Calculated properties

Substitutional S (S(C)) in diamond (carbon) (charge +1, spin 1/2, about C3v symmetry, nucleus: C with 4 C at 1.53 to 1.54 Å, 3.82 Å from the atom with the most spin, mean of 3 alike) was studied in DD-PBE0 on HSE06 geometries, where its A_iso(¹³C) equals 16.2 MHz, its dipolar part of the ¹³C hyperfine interaction, (A∥ − A_iso)/2 equals 1.27 MHz and its local spin population from Voronoi analysis equals 0.011 electrons.